Re3BC (Cmcm) / DFT (r2SCAN) / volume: 11.1 Å³/atom
V3Mo2Re4N8 (Pmn21) / DFT (r2SCAN) / formation energy: -0.62 eV/atom
CaTi2O4 (Cmcm) / r2SCAN+U / bulk modulus: 176 GPa
TaReO6(11-1) surface (Pc) / DFT (r2SCAN) / surface energy: 0.49 J/m2
C-type yttrium oxide / DFT (r2SCAN) / density: 5.02 g/cm³ / energy above competing phases: -552 meV/atom / cohesive energy: 7.22 eV/atom [expt.: density = 5.01 g/cm³ (theoretical density), cohesive energy = 7.257 eV per atom (heats of formation)]
arsenopyrite-type FeAsSe / the study of doping limits (r2SCAN, against HSE06's band edges) / n-type doping limit below the conduction-band bottom: 0.37 eV / p-type doping limit above the valence-band top: 0.73 eV
YIr(CN)4 (I4/m), face: (0 0 1) / r2SCAN+rVV10 / mean surface energy of the equilibrium shape: 0.40 J/m² / share of the equilibrium shape on its main form of face: 53 % / flatness of the equilibrium shape: 4.09 / elongation of the equilibrium shape: 1 / sphericity of the equilibrium shape: 0.67 / formation energy of a 5 nm particle: -0.208 eV per atom
YGe15Si2 (P-3m1) / DFT (PBEsol) / formation energy: -0.07 eV/atom
arsenic trioxide (Pnn2) / hybrid DFT (HSE06) / computed band gap: 5.26 eV [expt.: As2O3 (phase not stated): band gap = 4.0 eV (approximate value)]
TiCo6Ge6 (P6/mmm), (21-30) surface / DFT (r2SCAN) / surface energy: 1.74 J/m2
Sc2ZrTaOs4(113) surface (P4/mmm) / DFT (r2SCAN) / surface energy: 2.93 J/m2
Li2BeSiC2 (I-42d) / DFT (r2SCAN) / shear modulus: 117 GPa / Young's modulus: 279 GPa
BaCu7HgIn7O16 (C2/m) / hybrid DFT (HSE06) / volume: 14.5 Å³/atom
Tl2Ni2O7 (Fd-3m) / DFT (r2SCAN) / bulk modulus: 206 GPa
Rb2ScCuP2 (P-4m2) / r2SCAN+rVV10 / density: 3.83 g/cm³ / energy above competing phases: 44 meV/atom / cohesive energy: 3.64 eV/atom
yttrium chloride (P63/mmc) / r2SCAN+D4 / binding energy of chains: 61 meV/Å